Computed values

r²SCAN gives B3-type GaN with Yb at 25% cation-site occupancy (fully relaxed, single Ga36Yb12N48 SQS) (remark: not checked against measurements) an a-axis lattice constant of 4.661 Å.
GGA-PBEsol predicts that AlN (wurtzite), Mg content 25% and Ti content 25% of cation sites (fully relaxed, single Al24Mg12Ti12N48 SQS) (remark: not checked against measurements) has an a-axis lattice constant of 3.237 Å and a unit-cell parameter c of 5.004 Å.